Computed values

Task: estimate the DFT (PBEsol) result for a W_{In}⁰ center (13-fold site) in Ti₄WIn₃ (P4/mmm) (32-atom cell, chemical potentials of the pure elements).
Answer: defect formation energy 0.33 eV